Formula & Case & Method & Remark & ¹⁷O NMR quadrupolar coupling parameter C_Q [MHz] \\
\hline
amorphous InGaZnO4 & O atom (bonded to 1 Ga and 3 Zn; 3.48 Å from the defect) at an O vacancy holding one H (charge +1; as H on metal; the missing O was bonded to 3 In and 1 Zn; nearest metals Zn at 2.1 Å, In at 2.1 Å, In at 2.6 Å, In at 2.8 Å and Ga at 3.0 Å) & HSE06 on r2SCAN geometries & such values missed their lab check; a learned potential made the glass; the structure isn't a minimum in HSE06 & 2.77 \\